{"compound": "adsorbed CH₂C on the Si termination of C49-TiSi₂(021) (indexed with a < c < b)", "method": "rev-vdW-DF2", "shortest bond from adsorbate C to surface Si [Å]": 1.84, "shortest bond from adsorbate C to surface Ti [Å]": 2.28, "C-C bond length within the adsorbate [Å]": 1.51, "C-H bond length within the adsorbate [Å]": 1.10}